Computed values

compound & space group & case & functional & result \\
\hline
LaTe3Y & Cmcm & Mg_La, in the growth that favours it most & r2SCAN+rVV10 with HSE06 band edges & formation energy for EF in the middle of the band gap 0.90 eV \\
CdHK2S4Sb & P-1 & (001) facet, top layer H, then S, K and Cd, from the bulk band edges & r2SCAN+rVV10 & ionisation energy 5.58 eV \\
Ba2Ge2O7Zn & P-421m & (101) facet, top layer O (out of GeO), then Ba, 2 O, Ge (out of GeO) and ZnO & r2SCAN & vertical relaxation of surface oxygen (negative towards the centre of the slab) -0.11 Å \\
TlCl2 & I41/a & (112) surface, ending in Cl over 2 Cl, from the bulk band edges & r2SCAN+rVV10 & ionisation energy 7.45 eV \\